First-principles data

Compound; Case; Theory; Shortest bond from adsorbate N to surface Mo [Å]
N2 adsorbed on Mo(110)-(2×1)-O with 0.5 ML O in threefold hollows; adsorbed as the whole molecule, 0.89 per square nanometre; RPBE; 2.19